HSE06 on r2SCAN geometries predicts that a Zn atom (neighbours O at 1.88, 1.99, 2.04 and 2.13 Å; nearest metal Zn at 2.75 Å; 5.11 Å from the defect) at an O vacancy (charge +1; the missing O was bonded to 2 Ga and 1 Zn; nearest metals Zn at 1.9 Å, Ga at 2.1 Å, Ga at 2.3 Å, Ga at 3.2 Å and Zn at 3.2 Å) in amorphous GaZnO_x (Ga/Zn = 1/1) (remark: a learned potential made the glass; it may ionize in a larger cell; this form is never the stable one in HSE06) has a s contribution to the local spin moment in the PAW sphere of 0.005 electrons, an atomic p spin population (PAW sphere) of 0.003 electrons and a local d spin magnetization in the PAW sphere of 0.001 electrons.
a collision-limit estimate on PBE0-D3(BJ) predicts that the gas-phase reaction GeCl3(NHMe) → GeCl3 + NHMe (remark: not checked against measurements) has a log10 of an upper bound on the high-pressure rate constant in s⁻¹ at 200 °C of -15.0, a log10 of an upper bound on the high-pressure rate constant in s⁻¹ at 300 °C of -9.1 and a log10 of an upper bound on the high-pressure rate constant in s⁻¹ at 400 °C of -4.9.
DD-r2SCAN gives zinc incorporated on the gallium sublattice (Zn_Ga) in β-gallium oxide (global-minimum configuration found for each charge state) (remark: not checked against measurements) a lowest of the three principal elastic dipole components, charge -1, Fermi level pinned to the VBM (positive = lattice dilation) of 3.8 eV, a middle of the three eigenvalues of the elastic dipole P, charge state q = -1, Fermi level pinned at the VBM, P > 0 for expansion of 4.8 eV and a largest elastic dipole eigenvalue at charge -1, Fermi energy at the valence-band maximum (positive if the lattice expands) of 6.1 eV.
r2SCAN+rVV10 gives a surface N atom (bonded to 3 H and Si; donating an H bond to F, donating 2 H bonds to N; 0.9 Å below the adsorbate-free surface's top heavy atom) beside reacted MoF6 (split into F5Mo (on N) and F (on Si)) on amorphous Si3N4 with 4.3 NH2 and 4.3 NH per nm² (coverage 0.86 per nm²) (remark: one small patch, and a learned potential made the glass; the surface is metastable, as it has a lower form; other products may be lower) a d_min(N–H) of 1.02 Å, a largest bond length d(N–H) of 1.06 Å, a d(N–Si) of 1.83 Å, a shortest donated H-bond distance d(H···N) of 1.78 Å and a d(H···F) of the donated H-bond of 1.72 Å.